{"formula": "quartz (silica)", "sg": "P3₂21", "case": "substitutional zirconium on the silicon site next to copper in an interstitial position, charge +2, spin 1/2, about C1 symmetry, nucleus: O with 2 Si at 1.62 to 1.65 Å, 2.62 Å from the atom with the most spin", "xc": "DFT-HSE06", "isotropic hyperfine interaction with the oxygen-17 nucleus [MHz]": -9.58, "¹⁷O dipolar hyperfine coupling T (A∥ = a_iso + 2T) [MHz]": -2.45, "quadrupolar coupling constant χ of oxygen-17 [MHz]": -4.96, "asymmetry parameter η": 0.70, "integrated spin magnetization in the atom's Voronoi volume [electrons]": 0.011, "s contribution to the site's PAW-sphere spin magnetisation [electrons]": 0.001}
{"formula": "alpha-alumina", "case": "substitutional magnesium on the aluminum site next to substitutional magnesium on the aluminum site, charge +1, spin 3/2, about C1 symmetry, nucleus: O with 4 Al at 1.87 to 2.03 Å, 3.84 Å from the atom with the most spin", "xc": "DFT-HSE06", "remark": "the ground state is unsure", "isotropic hyperfine interaction with the oxygen-17 nucleus [MHz]": -2.81, "¹⁷O dipolar hyperfine coupling T (A∥ = a_iso + 2T) [MHz]": -4.66, "quadrupolar coupling constant χ of oxygen-17 [MHz]": 1.27, "asymmetry parameter η": 0.75, "integrated spin magnetization in the atom's Voronoi volume [electrons]": 0.079, "s contribution to the site's PAW-sphere spin magnetisation [electrons]": 0.002}
{"formula": "cubic magnesium oxide", "sg": "Fm3̄m", "case": "substitutional boron on the magnesium site next to substitutional fluorine on the oxygen site, charge +1, spin 1/2, about Cs symmetry, nucleus: O with 6 Mg at 2.04 to 2.13 Å, 4.19 Å from the atom with the most spin, mean of 2 alike", "xc": "DD-PBE0 on HSE06 geometries", "isotropic hyperfine interaction with the oxygen-17 nucleus [MHz]": -4.06, "¹⁷O dipolar hyperfine coupling T (A∥ = a_iso + 2T) [MHz]": -0.37, "quadrupolar coupling constant χ of oxygen-17 [MHz]": -0.21, "integrated spin magnetization in the atom's Voronoi volume [electrons]": 0.002}
{"formula": "zircon-type hafnium silicate", "case": "substitutional manganese on the hafnium site, charge -1, spin 2, about C2v symmetry, nucleus: O with 1 Si at 1.64 Å, 1 Mn at 1.97 Å and 1 Hf at 2.28 Å, 1.97 Å from the atom with the most spin, mean of 2 alike", "xc": "PBEsol on HSE06 geometries", "isotropic hyperfine interaction with the oxygen-17 nucleus [MHz]": 2.74, "¹⁷O dipolar hyperfine coupling T (A∥ = a_iso + 2T) [MHz]": 1.19, "integrated spin magnetization in the atom's Voronoi volume [electrons]": 0.011}
{"formula": "HZO", "sg": "Pc", "case": "substitutional scandium on the hafnium site next to a vacant oxygen site, polar orthorhombic phase, Hf and Zr in alternate (001) planes, charge +2, spin 1/2, on the O site with 2 Hf and 1 Zr at a mean 2.11 Å, about C1 symmetry, nucleus: O with 1 Hf at 2.06 Å, 1 Sc at 2.10 Å and 1 Zr at 2.20 Å, 2.72 Å from the atom with the most spin", "xc": "r²SCAN on HSE06 geometries", "remark": "in a test radical the isotropic part was over 25% off the all-electron value", "isotropic hyperfine interaction with the oxygen-17 nucleus [MHz]": -5.12, "¹⁷O dipolar hyperfine coupling T (A∥ = a_iso + 2T) [MHz]": -5.44}
{"formula": "monoclinic gallium oxide", "case": "substitutional calcium on the gallium site, charge 0, spin 1/2, on the Ga site with 6 O at a mean 2.00 Å, about C1 symmetry, nucleus: O with 3 Ga at 1.84 to 1.97 Å, 2.81 Å from the atom with the most spin", "xc": "r²SCAN on HSE06 geometries", "remark": "in a test radical the isotropic part was over 25% off the all-electron value", "isotropic hyperfine interaction with the oxygen-17 nucleus [MHz]": -17.5, "¹⁷O dipolar hyperfine coupling T (A∥ = a_iso + 2T) [MHz]": -15.4}
{"formula": "m-hafnium oxide", "case": "substitutional technetium on the hafnium site, charge +2, spin 1/2, about C1 symmetry, nucleus: O with 1 Tc at 1.99 Å and 3 Hf at 2.21 to 2.33 Å, 1.99 Å from the atom with the most spin", "xc": "r²SCAN on HSE06 geometries", "remark": "in a test radical the isotropic part was over 25% off the all-electron value", "isotropic hyperfine interaction with the oxygen-17 nucleus [MHz]": -3.37, "¹⁷O dipolar hyperfine coupling T (A∥ = a_iso + 2T) [MHz]": -5.85}
{"formula": "hexagonal lanthanum oxide", "case": "substitutional zinc on the lanthanum site, charge +2, spin 3/2, about C3v symmetry, nucleus: O with 1 Zn at 2.00 Å and 3 La at 2.43 to 2.61 Å, 3.13 Å from the atom with the most spin, mean of 3 alike", "xc": "PBEsol on HSE06 geometries", "remark": "a lower, rearranged state exists; the ground state is unsure", "isotropic hyperfine interaction with the oxygen-17 nucleus [MHz]": -1.78, "¹⁷O dipolar hyperfine coupling T (A∥ = a_iso + 2T) [MHz]": -3.29, "quadrupolar coupling constant χ of oxygen-17 [MHz]": -2.15, "integrated spin magnetization in the atom's Voronoi volume [electrons]": 0.130}
{"formula": "monoclinic zirconia", "sg": "P2₁/c", "case": "substitutional cobalt on the zirconium site, charge +1, spin 2, about C1 symmetry, nucleus: O with 1 Co at 1.73 Å and 2 Zr at 2.25 to 2.26 Å, 1.73 Å from the atom with the most spin", "xc": "PBEsol on HSE06 geometries", "remark": "a lower, rearranged state exists; the ground state is unsure; another electronic state than HSE06's", "isotropic hyperfine interaction with the oxygen-17 nucleus [MHz]": -6.42, "¹⁷O dipolar hyperfine coupling T (A∥ = a_iso + 2T) [MHz]": -7.97, "quadrupolar coupling constant χ of oxygen-17 [MHz]": -2.99, "integrated spin magnetization in the atom's Voronoi volume [electrons]": 0.419}
{"formula": "rutile tin dioxide", "case": "substitutional ruthenium on the tin site, charge 0, spin 1, about D2h symmetry, nucleus: O with 1 Ru at 2.01 Å and 2 Sn at 2.07 Å, 2.01 Å from the atom with the most spin, mean of 4 alike", "xc": "DFT-HSE06", "isotropic hyperfine interaction with the oxygen-17 nucleus [MHz]": -2.21, "¹⁷O dipolar hyperfine coupling T (A∥ = a_iso + 2T) [MHz]": -5.81, "quadrupolar coupling constant χ of oxygen-17 [MHz]": 6.11, "asymmetry parameter η": 0.24, "integrated spin magnetization in the atom's Voronoi volume [electrons]": 0.058, "s contribution to the site's PAW-sphere spin magnetisation [electrons]": 0.001}
{"formula": "bixbyite indium oxide", "case": "substitutional technetium on the indium site, charge +1, spin 3/2, on the In site with 6 O at a mean 2.18 Å, about S6 symmetry, nucleus: O with 1 Tc at 2.04 Å and 3 In at 2.19 to 2.27 Å, 2.04 Å from the atom with the most spin, mean of 6 alike", "xc": "PBEsol on HSE06 geometries", "isotropic hyperfine interaction with the oxygen-17 nucleus [MHz]": -1.06, "¹⁷O dipolar hyperfine coupling T (A∥ = a_iso + 2T) [MHz]": 1.91, "quadrupolar coupling constant χ of oxygen-17 [MHz]": -1.94, "integrated spin magnetization in the atom's Voronoi volume [electrons]": 0.076}
{"formula": "rutile titanium dioxide", "sg": "P4₂/mnm", "case": "substitutional osmium on the titanium site, charge +3, spin 1/2, about D2h symmetry, nucleus: O with 3 Ti at 1.85 to 2.00 Å, 4.61 Å from the atom with the most spin, mean of 4 alike", "xc": "r²SCAN on HSE06 geometries", "remark": "in a test radical the isotropic part was over 25% off the all-electron value", "isotropic hyperfine interaction with the oxygen-17 nucleus [MHz]": -1.20, "¹⁷O dipolar hyperfine coupling T (A∥ = a_iso + 2T) [MHz]": -0.57}
{"formula": "quartz-type germanium dioxide", "case": "substitutional titanium on the germanium site, charge +1, spin 1/2, about C1 symmetry, nucleus: O with 1 Ge at 1.85 Å and 1 Ti at 1.99 Å, with the most spin", "xc": "DFT-HSE06", "remark": "a lower, rearranged state exists", "isotropic hyperfine interaction with the oxygen-17 nucleus [MHz]": -48.7, "¹⁷O dipolar hyperfine coupling T (A∥ = a_iso + 2T) [MHz]": -130, "quadrupolar coupling constant χ of oxygen-17 [MHz]": -13.7, "asymmetry parameter η": 0.63, "integrated spin magnetization in the atom's Voronoi volume [electrons]": 0.882, "s contribution to the site's PAW-sphere spin magnetisation [electrons]": 0.013}
{"formula": "cubic yttrium oxide", "sg": "Ia3̄", "case": "substitutional aluminum on the yttrium site next to substitutional aluminum on the yttrium site, charge +1, spin 1/2, on the Y site with 6 O at a mean 2.28 Å and the Y site with 6 O at a mean 2.28 Å, about C1 symmetry, nucleus: O with 1 Al at 1.97 Å and 2 Y at 2.50 to 2.52 Å, with the most spin", "xc": "r²SCAN on HSE06 geometries", "remark": "a lower, rearranged state exists; in a test radical the isotropic part was over 25% off the all-electron value", "isotropic hyperfine interaction with the oxygen-17 nucleus [MHz]": -93.3, "¹⁷O dipolar hyperfine coupling T (A∥ = a_iso + 2T) [MHz]": -115}